We ran RPBE//rev-vdW-DF2 on Nb(CO)3 adsorbed on the (10-12) facet of NbSi2 with Si as the terminating layer (remark: the same calculation in rev-vdW-DF2 missed its lab check) and found that its formation energy (against Nb(s), CH4(g), H2O(g) and H2(g)) is 4.75 eV. We ran HSE06 on r2SCAN+rVV10 geometries on antipolar orthorhombic ZrO2 (Pbca) with 6.25 cat.% Gd, 3.12 cat.% Ce and charge-compensating oxygen vacancies (1.56% of O sites) (stress-free, one quasi-random Zr29Gd2CeO63 cell) (remark: not checked against measurements; 4f levels left out) and found that its calculated band gap (counting any defect levels) is 3.90 eV. We ran r2SCAN+rVV10//rev-vdW-DF2 on the migration of one CH3CH(CH2)CH3 group from surface-bound Al(CH3CH(CH2)CH3)3Cl to surface-bound Ti(CH3)Cl2 to produce Al(CH3CH(CH2)CH3)2Cl* and Ti(CH3CH(CH2)CH3)(CH3)Cl2* on the Al-terminated Al3Ti(110) slab (remark: the same calculation in rev-vdW-DF2 missed its lab check; may include the slab's own magnetism) and found that its activation barrier from the separately adsorbed reactants is 1.06 eV. We ran RPBE//r2SCAN+rVV10 on the reaction S(g) → S(surface) on initially bare Ir(111), after adsorbing 5.2 S per nm² (0.76 nm² cell) (remark: r2SCAN+rVV10 missed its lab check) and found that its mean reaction energy (from zero up to this coverage) is -4.78 eV. When interstitial Mg in ZrO2 (P42/nmc) is calculated with HSE06 (remark: a lower state may be missing; this method missed its lab check on levels), the emission width at 300 K (hole capture at charge +1) is 0.67 eV. We ran r2SCAN ΔSCF on HSE06 geometries on an In atom (bonded to 5 O at 2.05 to 2.20 Å; 5.2 Å into the amorphous In3GaZn2O8 from the interface) in a stack of a-HfO2/a-In3GaZn2O8 stack (remark: atoms' shifts narrowly missed their lab check; one small model of the interface) and found that its core-level In 3d binding-energy shift (relative to the mean line inside the amorphous In3GaZn2O8) is -0.10 eV. When O atoms dispersed at random in the lattice interstices of hexagonal Ti (No. 194) (12.0 per 100 lattice sites) is calculated with PBEsol, the shortest distance from O to the nearest O is 2.89 Å, the shortest distance from O to the nearest Ti is 2.02 Å and the shortest distance from Ti to the nearest Ti is 2.77 Å. When an isolated pair of neutral Be and Cr atoms (lowest electronic state found, relative to the separate atoms) is calculated with scalar-relativistic PBE0 (remark: not checked against measurements), the interaction energy (1.3 Å apart) is 6.753 eV, the interaction energy (1.4 Å apart) is 4.818 eV, the interaction energy (1.5 Å apart) is 3.440 eV, the interaction energy (1.6 Å apart) is 2.439 eV, the interaction energy (1.8 Å apart) is 0.697 eV and the interaction energy (2 Å apart) is -0.239 eV. When one Cl atom replacing one O atom in amorphous In-Zn oxide (In:Zn atomic ratio 1:1) (mean over sites) is calculated with r2SCAN (remark: a learned potential made the glass; not checked against measurements; the sites that gave a value needn't be typical), the reaction energy of filling the O vacancy (negative if favourable) (from ½Cl2, charge 0 when empty and +1 when filled, Fermi level at the conduction band minimum) is -2.47 eV and the reaction energy of filling the O vacancy (negative if favourable) (from ½Cl2, charge +2 when empty and +1 when filled, Fermi level at the conduction band minimum) is -1.72 eV. We ran r2SCAN+rVV10 on Au_4 on Ru(0001)-(2×2)-O (0.25 ML, hcp sites) (lowest flat-lying form) (remark: the slab's magnetism may be an artefact) and found that its shortest Au-Au distance within the cluster is 2.77 Å, its shortest distance to a surface Ru atom is 2.62 Å, its net Bader charge on the cluster is -0.60 e, its net Hirshfeld spin moment on the cluster is 0.0 μB and its adhesion energy against the free cluster frozen in this shape (positive if bound) is 8.96 eV. We ran rev-vdW-DF2 on SiCl2CH2CHCH2 adsorbed on the (111) facet of CoSi2 with Si as the terminating layer and found that its shortest bond from adsorbate C to surface Co is 2.08 Å, its shortest bond from adsorbate C to surface Si is 2.18 Å, its shortest bond from adsorbate Si to surface Co is 2.29 Å, its shortest bond from adsorbate Si to surface Si is 2.79 Å, its longest C-C bond length within the adsorbate is 1.52 Å and its C-Si bond length within the adsorbate is 1.91 Å. When Pca2₁ Hf0.5Zr0.5O2 with 3.12% Sr on cation sites, compensated by vacancies on 1.56% of O sites ((111) film at +1% biaxial strain, one quasi-random Zr16Hf15SrO63 cell) is calculated with r2SCAN (remark: not checked against measurements), the lattice constant a is 5.299 Å, the lattice constant b is 5.080 Å and the lattice constant c is 5.118 Å. We ran r2SCAN+rVV10 on one CH4 molecule in amorphous organosilicate dielectric (SiCOH) averaging 0.33 methyl groups per silicon atom (simulated as Si30C10O55H30) (at one cell's lowest site, centred 2.52 Å from the nearest atom of the undisturbed glass, closest contact H to H 2.38 Å, at rest) (remark: the glass is a bond-switching model) and found that its Bader charge of the molecule is 0.01 e, its longest bond length in the molecule is 1.093 Å, its largest displacement of an atom of the glass is 0.41 Å and its strain energy of the glass is 0.02 eV. When the water-solvated [Hf(C2F3O2)(OH)3(H2O)3] complex (capped octahedral, singlet, ligand bound by 1 carboxyl O; ligand, in any protonation state: trifluoroacetate) is calculated with ωB97M-V/SMD//B3LYP-D4 with 12 explicit outer waters, the total intrinsic atomic orbital charge on the outer waters is 0.05 e. When a Ga atom (bonded to 4 O; 3.67 Å from the defect) at an O vacancy (charge 0; the missing O was bonded to 1 In, 1 Ga and 1 Zn; nearest metals Zn at 1.7 Å, In at 1.8 Å, Ga at 2.4 Å, Zn at 2.9 Å and In at 3.2 Å) in a-In–Ga–Zn–O with cation ratio In:Ga:Zn = 2:1:2 is calculated with HSE06 on r2SCAN geometries (remark: such values missed their lab check; a learned potential made the glass), the quadrupole coupling C_Q of ⁷¹Ga is 18.7 MHz. We ran PBEsol ΔSCF on r2SCAN+rVV10 geometries on an F atom (bonded to C, and to Si of the surface) of intact adsorbed CH3F on clean Si(100)-p(2×2) with buckled dimers (coverage 0.85 per nm²) (remark: less sure, as electrons probably drifted into a level that the hole pulls down) and found that its core-level F 1s binding energy (from the vacuum level of the adsorbate-free surface, calibrated to one measured line) is 692.37 eV. We ran transition-state theory on rev-vdW-DF2//r2SCAN+rVV10 on the reaction EtSH → SEt* + H* (by S-H scission; EtSH = ethanethiol) on amorphous Al2O3 film surface with an areal OH density of 7.2/nm² (1.11 nm² cell, gas at 10 Pa) (remark: this method missed its lab check on sticking probabilities; one patch of a glass that a learned potential made; the slab has a lower form; with estimated vibrations) and found that its log10 of the rate constant of the reaction from the adsorbed state in s⁻¹ (250 °C) is 6.7. We ran r2SCAN+rVV10 on polar Pca2₁ Hf0.5Zr0.5O2 with cation-site fractions of 6.25% La and 6.25% P (stress-free, one quasi-random Hf14Zr14La2P2O64 cell) (remark: the polar phase is strongly distorted; a more distorted form of the stress-free polar phase is lower) and found that its volume per cation site is 34.46 Å³ and its mean polar displacement of the anions from their fluorite sites is 0.182 Å. We ran r2SCAN+rVV10//rev-vdW-DF2 on bond scission in SiI2CH3* yielding SiICH3* + I* on hexagonal MoSi2(10-11) terminated by Si atoms (remark: the same calculation in rev-vdW-DF2 missed its lab check; the surface itself rearranges) and found that its activation barrier from the adsorbed reactant is 0.17 eV. When LaCl3⁻(g) → LaCl2(g) + Cl⁻(g) is calculated with ωB97M-V//ωB97X-D3(BJ) (remark: not checked against measurements), the dissociation energy at 0 K is 3.16 eV. When the gas-phase dissociation CrOF2 → CrF2 + O is calculated with r2SCAN-D4//ωB97X-D3(BJ) (remark: not checked against measurements), the bond dissociation energy at 0 K is 5.40 eV. When the gas-phase DEA reaction PO2H + e⁻ → PO2 + H⁻ is calculated with PBE0-D3(BJ)//ωB97X-D3(BJ) (remark: not checked against measurements), the thermochemical threshold energy at 0 K is 2.72 eV. We ran rev-vdW-DF2 on ring-C6 adsorbed on Al-terminated θ-CuAl2(001) (ring-C6: a ring of bare carbon atoms) (remark: this method missed its lab check; the surface itself rearranges) and found that its formation energy (against CH4(g) and H2(g)) is 11.51 eV. We ran DD-PBE0 on HSE06 geometries on a vacancy–Fe defect pair (VGa–FeGa) in GaN (charge -3, spin 5/2, about C1 symmetry, nucleus: Ga with 4 N at 1.85 to 1.99 Å, 3.14 Å from the atom with the most spin) (remark: the isotropic part lacks core polarization) and found that its isotropic ⁶⁹Ga hyperfine coupling a is 21.0 MHz and its axial ⁶⁹Ga hyperfine coupling b (A∥ = a + 2b) is 1.65 MHz.